Calculated properties

Q: What does SevenNet-l3i5 (machine-learned potential) give for In5Al2As4Bi3 (R3m, #160)?
A: The lowest optical phonon at the zone centre (negative if imaginary) is 16.81 cm⁻¹.

Task: estimate the r²SCAN result for Ag2AlBS4 (I-4, #82) (+0.75% (001) biaxial strain).
Answer: lowest optical phonon at the zone centre (negative if imaginary) 36.98 cm⁻¹, mean electronic relative permittivity 6.046, long-wavelength refractive index (mean over directions) 2.459 and birefringence (extraordinary less ordinary index) -0.108